formula  space group  theory  result
Al1 Hf1 Rh2  #139  DFT-r2SCAN  Rh 4d PDOS at EF (states/eV/Rh atom) 0.25; Hf 5d PDOS at EF (states/eV/Hf atom) 0.27; Al 3p PDOS at EF (states/eV/Al atom) 0.21
In1 Sb2 Se1  #160  r²SCAN+rVV10  In 5s PDOS at EF (states/eV/In atom) 0.28; In 5p PDOS at EF (states/eV/In atom) 0.19; Sb 5s PDOS at EF (states/eV/Sb atom) 0.039; Sb 5p PDOS at EF (states/eV/Sb atom) 0.32; Se 4p PDOS at EF (states/eV/Se atom) 0.33
V3 W2  #12  DFT-r2SCAN  V 3d PDOS at EF (states/eV/V atom) 1.19; W 5d PDOS at EF (states/eV/W atom) 0.50
Al6 W1  #63  DFT-r2SCAN  W 5d PDOS at EF (states/eV/W atom) 0.88; Al 3p PDOS at EF (states/eV/Al atom) 0.21